- low-density amorphous structure of InGaZnO4 at 4.75 grams per cubic centimetre, O atom (bonded to 2 Ga and 1 Zn; 3.77 Å from the defect) at an O vacancy (charge +2; the missing O was bonded to 1 In, 1 Ga and 1 Zn; nearest metals Zn at 2.0 Å, In at 2.3 Å, Ga at 2.9 Å, Zn at 3.2 Å and Ga at 3.3 Å): r2SCAN (remark: such values missed their lab check; a learned potential made the glass) quadrupole coupling C_Q of ¹⁷O 5.61 MHz, field-gradient asymmetry η 0.60